DFT results

Crystal  Case  Functional  Remark  ΔE_rxn (species adsorbed separately) [eV]
the reaction Al(N(CH3)2)(acac)* → Al(acac)* + N(CH3)2* on Al-terminated NiAl(100)  acac: acetylacetonate  optB88-vdW//rev-vdW-DF2  this method puts whole depositions too far uphill  0.36